According to DD-RSH-CAM, Si on the Hf site in hafnium zirconate (space group #65) (remark: this charge state isn't settled) has a shortest Si–O separation, defect charge -2 of 1.82 angstrom and a displacement of Si from the lattice site in charge state -2 of 0.47 angstrom.
According to r²SCAN, Si in an interstitial position in monoclinic hafnium(IV) oxide (space group #14) has a shortest Si–O separation, defect charge +4 of 1.71 angstrom, a shortest Si–O separation, defect charge +2 of 1.68 angstrom and a shortest Si–O separation, defect charge 0 of 1.81 angstrom.